## Si DB backed by three Si atoms near the Si(001)/HfSiO4 interface, 0.6 Å into the Si from interface 1, the upper (001) face of Si against HfSiO4, total charge +1, reaction: Si-H + H on an anion → bare Si + H2
HISS results
remark: one path at one site in one model; the H2 is bound to the site; the same calculation in HSE06 missed its lab check
transition-state energy ETS referenced to an isolated neutral DB, H2(g) and a hole at the silicon valence band edge: -0.15 eV
E_final − [E(isolated DB⁰) + E(H2, gas) + E(h⁺ at Si VBM)]: -0.37 eV